## LiBeBO3(010) surface (P-1), t_film = 4.0 Å
GGA-PBEsol results
ionization potential: 5.9 eV